D022 VAl3 in I4/mmm, Zn substituting for Al (site 2 of 2), 1 in 27
functional: r2SCAN
lattice constant a: 3.735 Å
lattice constant c: 8.263 Å
mean distance from the doped site to its 12 nearest neighbours: 2.727 Å
change in volume per atom: -0.211 %

tetragonal Pt$_{4}$NiAg in #123
functional: BEEF-vdW
net magnetic moment: 0.26 μB per atom

MgCdZn3Te5 in Imm2
functional: PET-MAD-S 1.6 (machine-learned potential)
lowest optical phonon at the zone centre (negative if imaginary): 34.13 cm⁻¹

trigonal Ca$_{3}$Cu$_{2}$Zn$_{2}$P$_{4}$ in #164, neutral zinc antisite on the phosphorus site (ZnP) (4-fold site), 44-atom cell
functional: HSE06
remark: doubtful
calculated gap between filled and empty levels: 0.000 eV
net spin moment of the cell: 0.500 μB
largest spin moment on one atom: 0.026 μB

LaZrTaN3 in P21/m, neutral La vacancy, 24-atom cell, from the pure elements
functional: SevenNet-l3i5 (machine-learned potential)
formation energy: 2.70 eV

monoclinic Ga$_{2}$AlAsSe$_{3}$ in #8, (010) facet, 3.9 Å film
functional: HSE12
calculated smallest direct gap: 3.783 eV

hexagonal LuPtAs in #194, silicon-for-arsenic substitution (SiAs), 25% Si
functional: PBEsol
density of states within about 0.4 eV of the Fermi level: 0.385 states/eV per atom

tetragonal Pd$_{4}$AuZn$_{5}$ in #123, (110) facet, 4.1 Å film
functional: r²SCAN+rVV10+SOC
work function: 4.66 eV